DFT results

With r²SCAN, we obtain for AgPtIn3 in P2/m a volume of 21.2 Å^3/atom. With PET-OMat-S (machine-learned potential), we obtain for tetragonal Sc₂MnPt₉ in P4/mmm, No. 123 a volume of 15.7 Å^3/atom.